Simulation summary

## 4H-CSi, S–vacancy complex (S_C–V_Si), 4H polytype, C(h) and Si(k) sites, q = -1, S = 1/2, ~C1
DD-PBE0 on HSE06 geometries results
net spin on all the C atoms: 0.92 electrons
net spin on all the S atoms: 0.02 electrons
net spin on all the Si atoms: 0.06 electrons

## C (Fd-3m), Mg on C's site next to N on C's site, charge 0, spin 1/2, about Cs symmetry
DD-PBE0 on HSE06 geometries results
net spin on all the C atoms: 0.94 electrons
net spin on all the Mg atoms: 0.06 electrons
net spin on all the N atoms: 0.00 electrons